[DFT-PBEsol] Al2GaP3 [No. 119], ε_biax = +2% in the (100) plane: hole eff. mass (directional harmonic avg.) = 0.294 m₀, strain energy per atom = 8.746 meV/atom, direction-averaged in-plane stress σ_ip (positive for tension) = 3.443 GPa
[DFT-PBEsol] Hf3ZrO8 [Amm2], -0.8% uniaxial strain along [010] (remark: doubtful): hole eff. mass (directional harmonic avg.) = 1.157 m₀
[DFT-PBEsol] Ti2Pt2GeSi [P-4m2]: hole eff. mass (directional harmonic avg.) = 0.698 m₀, arithmetic mean of the Voigt and Reuss shear moduli = 69.18 GPa, VRH-averaged elastic modulus E = 183.3 GPa, second-order elastic constant C11 = 280.5 GPa, second-order elastic constant C12 = 98.86 GPa
[DFT-PBEsol] MgCd3S2Se2 [Amm2], -2.4% biaxial strain in the (010) plane: hole eff. mass (directional harmonic avg.) = 0.293 m₀, strain energy per atom = 7.799 meV/atom, direction-averaged in-plane stress σ_ip (positive for tension) = -1.901 GPa
[PBE+rVV10L] Ta2O5 [No. 65]: hole eff. mass (directional harmonic avg.) = 2.156 m₀
[WC] ordered Na0.5Li0.5S [No. 194], +3% (0001) biaxial strain, out-of-plane dimension fixed: hole eff. mass (directional harmonic avg.) = 0.772 m₀, strain energy per atom = 8.129 meV/atom, direction-averaged in-plane stress σ_ip (positive for tension) = 2.093 GPa
[DFT-PBE] CdPbSSe [No. 156], +0.5% [11-20] uniaxial strain: hole eff. mass (directional harmonic avg.) = 0.507 m₀, strain energy per atom = 0.073 meV/atom, uniaxial tensile stress (negative in compression) = 0.232 GPa
[DFT-PBE] InGaAl2O6 [R3], +1.5% uniaxial strain along [11-20] (remark: doubtful): hole eff. mass (directional harmonic avg.) = 1.696 m₀
[r2SCAN+rVV10] In3GaO6 [R3] (remark: doubtful): hole eff. mass (directional harmonic avg.) = 1.637 m₀
[DFT (LDA)] ZnGeO2 [No. 36]: hole eff. mass (directional harmonic avg.) = 0.682 m₀
[DFT-PBE] ordered Mg0.25Cd0.25Zn0.5Te [No. 156]: hole eff. mass (directional harmonic avg.) = 0.250 m₀, arithmetic mean of the Voigt and Reuss shear moduli = 15.73 GPa, VRH-averaged elastic modulus E = 41.43 GPa, second-order elastic constant C11 = 59.07 GPa, second-order elastic constant C12 = 28.14 GPa
[DFT-PBEsol] H2CdGeO4 [No. 6], ε_biax = -3% in the (001) plane: hole eff. mass (directional harmonic avg.) = 1.512 m₀, strain energy per atom = 12.81 meV/atom, direction-averaged in-plane stress σ_ip (positive for tension) = -7.607 GPa
[DFT-PBE] TaSr2ScO6 [No. 25] (remark: doubtful): hole eff. mass (directional harmonic avg.) = 1.504 m₀
[DFT-PBEsol] La2CdSnO6 [P21/c], +3.6% shear strain between [100] and [010] (remark: doubtful): hole eff. mass (directional harmonic avg.) = 1.039 m₀
[DFT-PBE] GaIn2ScO6 [No. 146], +1.5% (0001) biaxial strain, out-of-plane dimension fixed: hole eff. mass (directional harmonic avg.) = 1.753 m₀
[PBE+D3] ordered In0.75Ga0.25Te0.5Se0.5, two-dimensional (2D) nanosheet, uniaxial strain of +2% in the sheet plane, transverse to the shortest primitive vector, no Poisson relaxation: hole eff. mass (directional harmonic avg.) = 2.781 m₀
[PBEsol+D3] ordered Zn2Ge0.5Si0.5O4 [No. 82], +2% uniaxial deformation along [110], cell otherwise fixed (remark: doubtful): hole eff. mass (directional harmonic avg.) = 3.785 m₀
[DFT-PBEsol] AlGa2N3 [No. 8], ε_biax = +1.5% in the (001) plane: hole eff. mass (directional harmonic avg.) = 0.552 m₀, strain energy per atom = 5.335 meV/atom, direction-averaged in-plane stress σ_ip (positive for tension) = 5.171 GPa
[WC] Na3AlCSe [Ima2], +1% biaxial strain in the (001) plane (remark: doubtful): hole eff. mass (directional harmonic avg.) = 1.645 m₀
[DFT-r2SCAN] ordered Si0.75Ge0.25O2 [No. 47]: hole eff. mass (directional harmonic avg.) = 1.268 m₀
[DFT-PBE] LuLaF6 [No. 10] (remark: doubtful): hole eff. mass (directional harmonic avg.) = 5.774 m₀
[DFT-PBE] M'-TaLuO4, +1% [010] uniaxial strain: hole eff. mass (directional harmonic avg.) = 2.135 m₀
[DFT-PBE] LaBaLiTeO6 [No. 216] (remark: doubtful): hole eff. mass (directional harmonic avg.) = 1.275 m₀
[DFT (LDA)] CaBaOSe [No. 123], pressure: 3 GPa (remark: doubtful): hole eff. mass (directional harmonic avg.) = 1.025 m₀